compound & symmetry & method & result \\
\hline
Fe2Pt & Immm & r²SCAN+SOC & orbital moments (spins along a, Fe) 0.057 μB; orbital moments (spins along c, Fe) 0.054 μB; orbital moments (spins along c, Pt) 0.090 μB \\
ZrCr2Te4 & C2/m, #12 & r²SCAN+SOC & orbital moments (spins along [1 0 0.57], Cr) 0.018 μB; orbital moments (spins along [1 0 0.57], Zr) -0.035 μB; orbital moments (spins along b, Cr) 0.020 μB \\
FeLa & Fmmm, #69 & r²SCAN+SOC & orbital moments (spins along a, Fe) 0.040 μB; orbital moments (spins along c, Fe) 0.035 μB \\
AuAgPdFe & P4mm, #99 & r²SCAN+SOC & orbital moments (spins along c, Fe) 0.053 μB; orbital moments (spins along c, Pd) 0.027 μB; orbital moments (spins along a, Fe) 0.025 μB; orbital moments (spins along a, Pd) 0.035 μB \\
GaPt8Ni2 & C2/m, #12 & r²SCAN+SOC & orbital moments (spins along b, Ni) 0.008 μB; orbital moments (spins along [1 0 0.56], Ni) 0.019 μB \\
Co6TiAs4 & P-6m2, #187 & r²SCAN+SOC & orbital moments (spins along a, Ti) -0.004 μB \\
CoBaN3 & Cmcm, #63 & r²SCAN+SOC & orbital moments (spins along a, Co) 0.038 μB; orbital moments (spins along b, Co) 0.039 μB \\
CrMo3B4 & Amm2, #38 & r²SCAN+SOC & orbital moments (spins along a, Cr) 0.006 μB; orbital moments (spins along c, Cr) 0.005 μB \\